DFT results

When Ni5Zn3 (Cmmm, #65) is calculated with r2SCAN, the elastic shear modulus is 68.3 GPa, the modulus of elasticity is 182 GPa, the Poisson's ratio is 0.33, the mass density is 9.01 g/cm3, the bulk modulus B is 180 GPa and the elastic anisotropy index Aᵁ is 3.0.

We ran r2SCAN on CuGa3Y3 (C2/m, #12) and found that its occupation n_4p per Ga atom is 2.5 and its band center ε_4p − E_F of occupied Ga states is -1.94 eV.